Simulation summary

Co4 Ir3 Pt1(110) in P4mm, no. 99, 7.5 Å thin film by DFT-PBEsol => work function 5.32 eV
Ru7CuAl6 in P4/mmm by DFT-r2SCAN => lattice constant a 2.976 Å, lattice constant c 20.83 Å